First-principles data

According to DFT-HSE06, ordered CuGaTe1.5S0.5 [C2] has a theoretical Eg^dir of 1.42 eV and a theoretical Eg (with SOC) of 1.26 eV.